Computed values

compound  space group  theory  result
SrLaMn2O6 (half-doped LSMO)  I4/mmm, No. 139  r²SCAN  V/N 11.4 Å³/atom
calcium lead iodide Ca2PbI6  P-3m1, No. 164  HSE06  calculated smallest direct band-gap energy Eg,dir 3.34 eV